Calculated properties

| Crystal | Space group | System | Functional | N(E) within ~0.2 eV of E_F [states/eV per atom] |
|---|---|---|---|---|
| tetragonal HfTaSi(100) surface | P4/nmm | 7.6 Å slab | SCAN+rVV10 | 0.973 |